## calcium silver copper arsenide Ca2AgCuAs2 (P-6m2)
MACE-MPA-0 (machine-learned potential) results
shear modulus (Hill average): 30.65 GPa
Young's modulus (Hill average): 77.82 GPa
elastic constant C11: 127.7 GPa
elastic constant C12: 54.43 GPa
elastic constant C13: 34.74 GPa
elastic constant C33: 56.23 GPa

## SnMg7S6Se2 (P3m1)
HLE16 results
electron effective mass: 1.47 m_e

## niobium diboride (P6/mmm), on the lattice of WB2
DFT-PBEsol results
elastic constant C13: 263.5 GPa
elastic constant C33: 471.6 GPa
elastic constant C44: 272.6 GPa
Poisson's ratio (Hill average): 0.230
longitudinal speed of sound in a polycrystal: 9.637 km/s
transverse speed of sound in a polycrystal: 5.707 km/s

## cobalt palladium selenide CoPdSe3 (R3c)
DFT-PBEsol results
density of states within about 0.2 eV of the Fermi level: 0.723 states/eV per atom

## YScTi4Co2 intermetallic (Pm), at 10 GPa
DFT (r2SCAN) results
longest distance from Ti to its first shell of neighbours: 2.388 Å
change in volume: -8.688 %

## NiPt3Si8 (Pm-3m), -1.2% biaxial strain in the (110) plane
AM05 results
remark: doubtful
energy relative to the unstrained cell: 1.546 meV/atom

## C14H12N2Te4 (P-1), at 2 GPa
HSE06+D3(BJ) results
density of states within about 0.4 eV of the Fermi level: 0.064 states/eV per atom

## WPd3Cu2 intermetallic (P4/mmm), +2% biaxial strain in the (001) plane
DFT (r2SCAN) results
lattice constant a: 2.830 Å
lattice constant c: 10.45 Å
density: 12.50 g/cm³
mean distance to the nearest neighbour: 2.628 Å
shortest distance from Pd to its first shell of neighbours: 2.583 Å
longest distance from Pd to its first shell of neighbours: 2.830 Å